Task: estimate the PBE0-D3(BJ) result for the gas-phase reaction Pt(CO)3(CNMe) → Pt(CO)2(CNMe) + CO (CNMe: methyl isocyanide).
Answer: Pt-C internuclear distance to the outgoing ligand in the undissociated reactant 1.935 Å, summed Wiberg-Mayer bond order to the departing ligand 0.73, relaxed stretching force constant of the bond being broken 229 N/m, sum of Bader atomic charges over the leaving ligand in the reactant -0.13 e and De to unrelaxed fragments 169 kJ/mol